Simulation summary

one-shot HSE06 on r2SCAN+rVV10 orbitals and geometries predicts that a substrate-free ZrO2 film 6 cation layers thick, cut parallel to the (110) plane of the tetragonal P42/nmc crystal (indexed on a 3.6 × 3.6 × 5.2 Å cell, with 1 × (3 O replaced by 2 N) on each face per 26 Å² cell) (remark: this method missed its lab check; it may have no barrier to the lower form; only metastable; the k-mesh can miss a band edge) has a depth of the bulk valence band maximum below the higher of the two surface vacuum levels of 9.00 eV and an ionisation potential from the bulk valence band maximum at the lower-vacuum-level face of 7.29 eV.
r2SCAN+rVV10 predicts that an isolated slab with 8 metal-atom layers built from bulk P21/c HfO2 in the (110) orientation (in-plane lattice relaxed, with areas as cut, bare) (remark: the same calculation in HSE06 missed its lab check; the k-mesh can miss a band edge) has an E_vac − E_VBM(bulk) averaged over both surfaces of 6.24 eV.
HSE06 on r2SCAN+rVV10 geometries predicts that an unsupported (101) nanosheet comprising 8 cationic layers of orthorhombic Pca21-Hf0.5Zr0.5O2 (polar axis c, Hf and Zr in alternate planes, with 1 × (O²⁻ added on the positive face and O²⁻ taken off on the negative face) per 37 Å² cell) (remark: this method missed its lab check; it may have no barrier to the lower form; only metastable; the k-mesh can miss a band edge) has an IP (bulk VBM, P⁺ surface) of 8.31 eV and an ionization energy from the bulk VBM at the negative polar surface of 5.64 eV.
one-shot HSE06 on r2SCAN+rVV10 orbitals and geometries predicts that an isolated slab with 6 metal-atom layers built from bulk P21/c HfO2 in the (001) orientation (2×1 cell, bare, doped with 1 La for Hf and 1 interstitial H per 53 Å² cell, dopants in the second cation layer) (remark: not checked against measurements; includes a lasting rearrangement of the host; includes a move of the H to the surface; the k-mesh can miss a band edge) has a dopant-side surface ionization potential of 7.96 eV, an ionization energy at the surface far from the dopants of 8.18 eV, an electron affinity of the surface near the dopants of 2.57 eV, a surface electron affinity on the side of the slab furthest from the dopant atoms of 2.79 eV and a calculated band gap (counting any surface states) of 5.39 eV.
one-shot HSE06 on r2SCAN+rVV10 orbitals and geometries gives a free-standing θ-Al2O3(100) slab (C2/m) with 6 cation layers (indexed on a 11.8 × 2.9 × 5.6 Å cell, 2×1 cell, with 2 H2O taken up on each face per 33 Å² cell) (remark: not checked against measurements; sensitive to the arrangement of H; the k-mesh can miss a band edge) an ionisation energy I (mean of top and bottom faces) of 6.92 eV, an electron affinity E_vac − EC (avg. of both sides) of 1.12 eV and a calculated band gap (counting any surface states) of 5.80 eV.
one-shot HSE06 on r2SCAN+rVV10 orbitals and geometries gives a free-standing (110)-cut membrane of rutile-structured SnO2 (P42/mnm) comprising 4 cationic layers (in-plane lattice relaxed, with areas as cut, bare) (remark: not checked against measurements; the k-mesh can miss a band edge) an ionisation energy I (mean of top and bottom faces) of 8.75 eV.
one-shot HSE06 on r2SCAN+rVV10 orbitals and geometries gives a free-standing (001) film of 13 cation layers cut from rutile (P42/mnm) GeO2 (bare) (remark: this method missed its lab check; the k-mesh can miss a band edge) an E_vac − E_VBM(bulk) averaged over both surfaces of 8.03 eV.
one-shot HSE06 on r2SCAN+rVV10 orbitals and geometries gives an isolated slab with 6 metal-atom layers built from bulk P21/c HfO2 in the (001) orientation (2×1 cell, bare, doped with 1 Al for Hf and 1 interstitial H per 53 Å² cell, dopants in the second cation layer) (remark: not checked against measurements; the k-mesh can miss a band edge) a dopant-side surface ionization potential of 7.91 eV, an ionization energy at the surface far from the dopants of 8.17 eV, an electron affinity of the surface near the dopants of 2.52 eV, a surface electron affinity on the side of the slab furthest from the dopant atoms of 2.78 eV and a calculated band gap (counting any surface states) of 5.39 eV.